SrMg3 (P63/mmc), +1.5% biaxial strain in the (0001) plane; MACE-MPA-0 (machine-learned potential); mean atomic volume: 30.6 Å^3/atom